Calculated properties

- Pd2NiGe4 in R-3m, (10-11) surface, 9.9 Å film: r2SCAN work function 4.67 eV